Calculated properties

crystal, space group, theory, theoretical minimum direct band gap [eV], theoretical fundamental gap including spin–orbit effects [eV]
monoclinic AgS3, C2, hybrid DFT (HSE06), 1.82, 1.75